compound; symmetry; system; functional; remark; result
gas-phase reaction [Hf(OEt)4]2 → 2 Hf(OEt)4; -; -; a collision-limit estimate on r²SCAN-D4//PBE0-D3(BJ); not checked against measurements; "log10 of an upper bound on the high-pressure rate constant in s⁻¹ at 200 °C 7.5; log10 of an upper bound on the high-pressure rate constant in s⁻¹ at 300 °C 10.3; log10 of an upper bound on the high-pressure rate constant in s⁻¹ at 400 °C 12.3"
amorphous In-Zn mixed oxide with a molar In-to-Zn ratio of 1:3; -; "H atom (of a hydroxyl; nearest O at 1.006 and 1.67 Å; its O has Zn at 1.97 Å (which has 4 O), Zn at 2.07 Å (4 O), Zn at 2.15 Å (4 O)) at interstitial H (charge +1; as a hydroxyl; nearest metals Zn at 2.4 Å, Zn at 2.5 Å, Zn at 2.6 Å, In at 2.7 Å and Zn at 2.8 Å)"; LAK on r²SCAN geometries; "such values missed their lab check, which had only other elements; a learned potential made the glass; includes a lasting rearrangement of the glass"; "²H quadrupole coupling constant C_Q 0.178 MHz; electric field gradient asymmetry parameter 0.07"
clean Mo(110); -; "surface Mo atom (bonded to 10 Mo, and to O of the adsorbate; 0.1 Å above the adsorbate-free surface's top heavy atom) beside intact adsorbed H2O, θ = 0.89 nm⁻²"; PBEsol ΔSCF on r²SCAN+rVV10 geometries; at best metastable, as a reacted form is lower; "E_B(Mo 3d5/2) (E_F = 0, calibrated to one experimental line) 227.87 eV; Mo 3d5/2 core-level shift with respect to the substrate line -0.03 eV"
one In atom on free-standing graphene with a six-atom hole (one ring) whose 6 rim atoms each carry one H; -; -; HSE06+rVV10 on r²SCAN+rVV10 geometries; the same calculation in r2SCAN+rVV10 missed its lab check; "depth of the deepest binding site below the free-atom energy (positive if bound) 1.02 eV; E_TS (through-sheet penetration, free atom = 0) 1.48 eV; most favorable site energy, adatom on the perfect sheet as reference -0.08 eV; energy change from an adatom on the pristine sheet to the transition state for crossing the sheet 2.42 eV"
GaAs (gallium arsenide); F-43m; Fe substituting for Ga at the As core of a 30° Shockley partial, Burgers vector 1/6⟨112⟩, line along ⟨110⟩, glide plane (111), core structure: glide set, with its core atoms paired along the line, one defect per 16.0 Å of line; r2SCAN; "this method missed its lab check in Si; includes the potential of a charged line, which depends on the cell"; E_b to the dislocation (q = -1, E_b > 0 attractive) 0.55 eV
gaseous COI2⁻; -; doublet, anion of: diiodooxocarbon; ωB97X-D3(BJ); -; "harmonic vibrational frequency of mode 1 of 6 (ascending order) 46 cm^-1; harmonic vibrational frequency of mode 2 of 6 (ascending order) 144 cm^-1; harmonic vibrational frequency of mode 3 of 6 (ascending order) 158 cm^-1; harmonic vibrational frequency of mode 4 of 6 (ascending order) 159 cm^-1; harmonic vibrational frequency of mode 5 of 6 (ascending order) 430 cm^-1; harmonic vibrational frequency of mode 6 of 6 (ascending order) 2047 cm^-1"
MgO (magnesium oxide); -; Mg-site Nb, +3 charge state, 1 × 10²⁰ defects per cm³, excluding phonon scattering by free carriers; HSE06 (partly with r²SCAN force constants) + T-matrix and Boltzmann transport; "the same calculation in r2SCAN missed its lab check on dopants that give free carriers; the defect's scattering is probably a little low"; lattice thermal conductivity at 300 K with defect scattering from force-constant changes only 43.1 W m-1 K-1
a free-standing (101) film of 5 cation layers cut from tetragonal (P42/nmc) HfO2; -; indexed on a 3.6 × 3.6 × 5.2 Å cell, with 4 × (O replaced by NH) on each face per 45 Å² cell; r²SCAN+rVV10; "not checked against measurements; it may have no barrier to the lower form; only metastable"; "mean surface M–(μ_3-NH) distance 2.29 Å; mean QTAIM charge of surface NH with 3 nearest-neighbour cations -1.25 e; mean bond length of surface oxygen with 4 cation neighbours 2.19 Å; average Bader charge of surface O_4c -1.34 e"
formation of cyclo[C(CH2CH3)(Si)CHCHCHCH]* and H* from cyclo[C(CH2CH3)(SiH)CHCHCHCH]* on the Si termination of IrSi(011) (lattice constants b < a < c); -; -; optB88-vdW//rev-vdW-DF2; not checked against measurements; ΔE_r (each adsorbed species calculated separately) 0.13 eV
the reaction Ru(C6H6)(tmm)* → Ru(CH2C(CH)CH2)(C6H6)* + H* on Ru(0001) precovered with 12.6 O per nm²; -; 1.59 nm² cell, tmm: trimethylenemethane; harmonic transition-state theory on r²SCAN+rVV10//rev-vdW-DF2; "the same calculation in rev-vdW-DF2 missed its lab check on clean surfaces' barriers; the barrier may be too low, as DFT didn't follow the whole path"; log10 k_b (s⁻¹ per site, unit coverages) at 300 °C 4.2
the reaction Al(Me-amd)Cl* → Al(Me-amd)* + Cl* on Al/Co-terminated CoAl(110); -; Me-amd: N,N'-dimethylacetamidinate; rev-vdW-DF2; this method missed its lab check; activation energy (E_a) relative to the adsorbed reactant state 0.15 eV
amorphous InGaZnO4; -; "Ga atom (bonded to 4 O; 3.30 Å from the defect) at an O vacancy (charge +2; the missing O was bonded to 2 In and 2 Zn; nearest metals Zn at 2.0 Å, In at 2.2 Å, In at 2.5 Å, Zn at 2.6 Å and Ga at 3.1 Å)"; r2SCAN; "such values missed their lab check; a learned potential made the glass; includes a lasting rearrangement of the glass"; "nuclear quadrupole coupling constant C_Q of ⁷¹Ga -14.0 MHz; electric field gradient asymmetry parameter 0.48"
monoclinic P21/c Hf0.5Zr0.5O2 with 12.5% cation-site B doping and 3.12% of O sites vacant for charge compensation; -; cell and ions relaxed to zero stress, single Hf14Zr14B4O62 SQS cell; LDA; not checked against measurements; one third of the trace of the optical dielectric tensor 4.79
O2 adsorbed on 4H-SiC(0001), with one H on each top Si atom; -; coverage 1.02 per nm², reacted: split into 2 × OH (with H from the surface, on Si), 1 O-O bond opened; RPBE-D3//r²SCAN+rVV10; "not checked against measurements; other products may be lower"; energy of reactive adsorption from the gas phase, negative for exothermic adsorption -6.40 eV
amorphous Al2O3 surface with an OH density of 7.2 nm⁻²; -; "MoO2Cl2 adsorbed on a full inhibitor layer of hexamethyldisilazane (bound by SiMe3(NHSiMe3) + H* → SiC3H9* + SiC3H11N; 2.7 per nm²), less one molecule per cell,, 10 Pa gas pressure, 1.11 nm² cell"; transition-state theory on optB88-vdW//r²SCAN+rVV10; "not checked against measurements; one patch of a glass that a learned potential made; the slab has a lower form; with estimated vibrations"; log₁₀ of the equilibrium fractional surface coverage of the undissociated molecule at 400 °C, reactions excluded -4.7
TaC; Fm-3m; Ge migration by the vacancy mechanism, on C's site, paired with a vacancy of C, rich limits set by the pure elements or spontaneous vacancies, ignoring other compounds; RPBE on r²SCAN geometries; "the same calculation in r2SCAN missed its lab check; diffusion in real samples may be far faster"; "activation energy of diffusion with equilibrium vacancies, Ta-rich 3.47 eV; activation energy of diffusion with equilibrium vacancies, C-rich 3.88 eV"